B2CS [I-42d, no. 122], conduction electrons
functional: HSE06 with spin–orbit coupling
Seebeck coefficient at 600 K (doping 1e+18 per cm³): -554 μV/K
Seebeck coefficient at 600 K (doping 1e+19 per cm³): -358 μV/K
Seebeck coefficient at 600 K (doping 1e+20 per cm³): -178 μV/K
Seebeck coefficient at 600 K (doping 1e+21 per cm³): -52 μV/K

DyCu4In [F-43m, no. 216], conduction electrons
functional: HSE
Seebeck coefficient at 600 K (doping 1e+18 per cm³): 21 μV/K
Seebeck coefficient at 600 K (doping 1e+19 per cm³): 16 μV/K
Seebeck coefficient at 600 K (doping 1e+20 per cm³): -27 μV/K

Hf2ZrNi4Sb4 [I-42m, no. 121], conduction electrons
functional: HSE06 with spin–orbit coupling
Seebeck coefficient at 600 K (doping 1e+18 per cm³): -637 μV/K
Seebeck coefficient at 600 K (doping 1e+19 per cm³): -442 μV/K
Seebeck coefficient at 600 K (doping 1e+20 per cm³): -250 μV/K
Seebeck coefficient at 600 K (doping 1e+21 per cm³): -95 μV/K

post-perovskite NaMgF3, conduction electrons
functional: HSE06 with spin–orbit coupling
Seebeck coefficient at 600 K (doping 1e+18 per cm³): -504 μV/K
Seebeck coefficient at 600 K (doping 1e+19 per cm³): -308 μV/K
Seebeck coefficient at 600 K (doping 1e+20 per cm³): -131 μV/K

ScRhSi2 [Pnma, no. 62], hole-type charge carriers
functional: r²SCAN with spin–orbit coupling
remark: The undoped crystal's own electrons and holes change the coefficient by 10 μV/K or more up to 10²¹ per cm³ at 300 K, up to 10²¹ at 600 K and up to 10²¹ at 900 K, and the second set's often at heavier doping and lower temperature too. Those values hang on the overlap, and on giving electrons and holes the same relaxation time. HSE06 gives these bands no gap
Seebeck coefficient at 600 K (doping 1e+18 per cm³): 6 μV/K
Seebeck coefficient at 600 K (doping 1e+19 per cm³): 6 μV/K
Seebeck coefficient at 600 K (doping 1e+20 per cm³): 6 μV/K
Seebeck coefficient at 600 K (doping 1e+21 per cm³): 6 μV/K

cubic WO3, conduction electrons
functional: HSE06 with spin–orbit coupling
Seebeck coefficient at 600 K (doping 1e+18 per cm³): -560 μV/K
Seebeck coefficient at 600 K (doping 1e+19 per cm³): -366 μV/K
Seebeck coefficient at 600 K (doping 1e+20 per cm³): -206 μV/K
Seebeck coefficient at 600 K (doping 1e+21 per cm³): -78 μV/K

Sr3Ga4O9 [P-1, no. 2], conduction electrons
functional: r²SCAN with spin–orbit coupling
Seebeck coefficient at 600 K (doping 1e+18 per cm³): -461 μV/K
Seebeck coefficient at 600 K (doping 1e+19 per cm³): -266 μV/K
Seebeck coefficient at 600 K (doping 1e+20 per cm³): -102 μV/K

Ag2MgGeS4 [Pmn21], electrons
functional: r²SCAN with spin–orbit coupling
Seebeck coefficient at 600 K (doping 1e+18 per cm³): -406 μV/K
Seebeck coefficient at 600 K (doping 1e+19 per cm³): -216 μV/K
Seebeck coefficient at 600 K (doping 1e+20 per cm³): -76 μV/K